* orthorhombic Ba₂TiOS₃ (space group Immm): DFT-r2SCAN calculated smallest direct gap 1.079 eV